First-principles data

We ran r²SCAN on CuPd₂F₆ (space group P2₁/c) and found that its mass per unit volume is 5.52 g cm⁻³, its signed distance to the hull of all other phases (positive above) is 20 meV/atom and its atomization energy per atom is 3.46 eV per atom. We ran r²SCAN on Ba₂Rh₉In₇ (space group P6mm) (non-spin-polarized) and found that its mass per unit volume is 8.86 g cm⁻³, its atomization energy per atom is 4.31 eV per atom and its density of states at the Fermi energy is 0.412 per eV per atom. When Tl₂IBr (space group R3̄m) is calculated with r2SCAN+rVV10, the mass per unit volume is 6.58 g cm⁻³, the signed distance to the hull of all other phases (positive above) is 28 meV/atom and the atomization energy per atom is 2.72 eV per atom. When SrLaF₅ (space group I4₁md) is calculated with r²SCAN, the mass per unit volume is 5.48 g cm⁻³, the signed distance to the hull of all other phases (positive above) is 35 meV/atom and the atomization energy per atom is 5.80 eV per atom.